{"formula": "Ni2Cu2In5Bi", "sg": "P3m1", "case": "on the lattice of Ni2Ag2In5Bi", "xc": "SG4", "near-Fermi-level density of states (DOS, window half-width ≈ 0.2 eV) [states/eV per atom]": 0.478}
{"formula": "PtVSe₃Te", "sg": "Cm, No. 8", "case": "+2% biaxial strain in the (100) plane", "xc": "r2SCAN+D3(BJ)", "net magnetization [μ_B/atom]": 0.17}